PET-OMat-S (machine-learned potential) run on Al2TaTi (C2/m, monoclinic), neutral Ta-on-Al antisite defect (Ta_Al) (next to 4 Al, 4 Ta and 4 Ti), 36-atom cell, from the pure elements finished: formation energy = 0.76 eV
PBEsol run on SnGe2Te3 (Cm, monoclinic) finished: lattice constant a = 14.13 Å, lattice constant b = 4.247 Å, lattice constant c = 6.082 Å, density = 6.468 g/cm³, mean distance to the nearest neighbour = 2.871 Å, β of the conventional cell = 114.6 °
PBEsol run on NbTaTiC3 (P3m1, trigonal), neutral Nb vacancy (V_Nb), 24-atom cell finished: density of states within about 0.4 eV of the Fermi level = 0.270 states/eV per atom
PBEsol run on MnB2 (P6/mmm, hexagonal), Ti dopant on a Mn site (Ti_Mn), 1 in 8 finished: density of states within about 0.4 eV of the Fermi level = 0.345 states/eV per atom, spin polarisation near the Fermi level = -10.10 %, net spin moment of the cell = 2.7 μB, largest spin moment on one atom = 2.172 μB